DFT results

We ran hybrid DFT (HSE06) on the (100) surface of In2AlAs3 (Imm2) (8.4 Å film) and found that its calculated band-gap energy is 1.85 eV. We ran HSE06@PBE on a (11-20)-oriented surface of AsGaILi (R3m, no. 160) (6.2 Å thick layer) and found that its calculated band-gap energy is 1.60 eV.